First-principles data

Crystal & Symmetry & System & Theory & Remark & Result & observed \\
\hline
wurtzite boron monophosphide & - & -1.2% uniaxial strain along [0001] & r²SCAN & - & lowest zone-centre optic mode frequency (negative when imaginary) 220.7 1/cm; average ε$_{∞}$ 8.661; n$_{avg}$ (long-wavelength limit, mean over directions) 2.943; refractive index difference n$_{e}$ − n$_{o}$ 0.063 & unstrained BP (F-43m): refractive index = 3.26 (at 514.5 nm, 298 K, Brewster angle); unstrained BP (zinc-blende, F-43m): electronic permittivity = 8.2 \\
orthorhombic ScZnGaGe & Pmmm & - & WC+SOC & - & computed band gap 0.00 eV & - \\
ilmenite-type magnesium metastannate & - & - & r²SCAN & - & bulk modulus K 162 GPa & - \\
tetragonal Sc$_{2}$O & P4/nmm & - & TM & - & enthalpy of formation -2.01 eV atom⁻¹ & - \\
RbLi2P & R-3m & - & WC & - & atomic volume 23.5 Å^3/atom & - \\
tetragonal SiGe$_{7}$ & I-42m & - & HSE & - & computed band gap 0.83 eV & - \\
rhombohedral HgGa$_{4}$P$_{4}$S & R3m & - & GGA-PBEsol & without LO-TO splitting & highest phonon wavenumber at q = 0 (without LO–TO splitting) 379 1/cm & - \\
tetragonal LaPd$_{5}$Sn$_{2}$ & I4/mmm & - & GAM & - & mean density of states in a window of roughly ±0.4 eV centred on E$_{F}$ 0.373 states/eV per atom & - \\
tetragonal VZnGa$_{2}$ & P4/mmm & - & r²SCAN & - & atomic volume 14.2 Å^3/atom & - \\
In3Al2P4As & R3m & on the lattice of Ga3Al2P4As & GGA-PBEsol & - & computed lowest direct band-gap energy E$_{dir}$ 1.684 eV & - \\
rhombohedral VFeF$_{6}$ & R-3 & +2% biaxial strain in the (0001) plane, other dimensions held & PBEsol+DMFT & - & largest long-lived d-shell local moment in the paramagnetic state 4.862 μ_B; instantaneous d-shell moment (maximum over sites) 4.876 μ_B & - \\
hexagonal BaLiSn & P6$_{3}$/mmc & - & MACE-MPA-0 (machine-learned potential) & - & atomic volume 33.9 Å^3/atom & - \\